{"compound": "HfTiMoSi6", "space_group": "P2", "method": "GGA-PBEsol", "DOS near EF (about ±0.4 eV) [states/eV per atom]": 0.292}
{"compound": "RbK5P2 (11-20)", "space_group": "P3m1, #156", "system": "5.7 Å thick", "method": "r2SCAN+D3(BJ)-ATM", "VBM depth below vacuum [eV]": 1.8}
{"compound": "Au3Sb2", "space_group": "Ibam, #72", "system": "As substituting for Sb (As(Sb)), 1 of 12 replaced", "method": "GGA-PBEsol", "DOS near EF (about ±0.4 eV) [states/eV per atom]": 0.416}
{"compound": "RhPt3", "space_group": "Pm-3m, #221", "method": "r2SCAN+SOC", "remark": "doubtful: it includes the strain energy of another functional's geometry", "formation energy [eV/atom]": 0.0}
{"compound": "SrPdZnSn2 (100)", "space_group": "P4/nmm, #129", "system": "4.5 Å thick", "method": "MACE-MPA-0 (machine-learned potential)", "surface energy per unit area [J/m^2]": 0.7}
{"compound": "HfTaSi (100)", "space_group": "P4/nmm, #129", "system": "5.7 Å thick", "method": "HISS", "remark": "doubtful: it includes the strain energy of another functional's geometry", "surface energy per unit area [J/m^2]": 2.8}
{"compound": "Ga6NP5", "space_group": "C222", "system": "neutral P vacancy (site 2 of 3), 24-atom cell", "method": "GGA-PBEsol", "computed energy separation between the highest filled and lowest empty states [eV]": 0.000}
{"compound": "Heusler MgNi2Sb (110)", "system": "4.3 Å thick", "method": "r²SCAN", "remark": "doubtful", "DOS near EF (about ±0.2 eV) [states/eV per atom]": 0.630}
{"compound": "La2Ir2Al2Ga", "space_group": "C2/m", "method": "r²SCAN", "mean Al–neighbor distance (6 nearest neighbors) [Å]": 2.692, "mean Ga–neighbor distance (6 nearest neighbors) [Å]": 2.673}
{"compound": "Mn2Fe (100)", "space_group": "C2/m, #12", "system": "13.0 Å thick", "method": "GGA-PBEsol", "remark": "doubtful", "average nearest-neighbour interatomic distance [Å]": 2.376, "film thickness measured between the outermost atomic centers [Å]": 11.86, "smallest interatomic separation [Å]": 2.356}
{"compound": "inverse Heusler Mn2CoSi", "method": "PBEsol+DMFT", "largest screened d-shell local moment in the paramagnetic phase [μB]": 2.768, "maximum instantaneous local moment of a d shell [μB]": 3.098}
{"compound": "Y2ZnMnO6", "space_group": "C2/m, #12", "method": "optB86b-vdW+U", "largest atomic spin magnetic moment [μB]": 3.058}
{"compound": "Sr3CaSe4", "space_group": "Pm-3m, #221", "system": "Ag substituting for Sr (Ag(Sr)), 1 of 12 replaced", "method": "GGA-PBEsol", "substitution energy [eV]": 5.4}
{"compound": "Hf3Zn3N", "space_group": "Fd-3m", "system": "Ag substituting for Zn (6-fold site), 1 in 12", "method": "r²SCAN", "DOS near EF (about ±0.4 eV) [states/eV per atom]": 0.556}
{"compound": "Sc4SiTe3", "space_group": "I4/mmm, #139", "method": "r²SCAN", "lattice parameter along the a axis [Å]": 5.770, "lattice parameter c [Å]": 11.73}
{"compound": "thortveitite-type Sc2Si2O7", "system": "K substituting for Sc (K(Sc)), 1 of 6 replaced", "method": "LDA+U", "net μ_spin per cell [μB]": 2, "largest atomic spin magnetic moment [μB]": 0.279}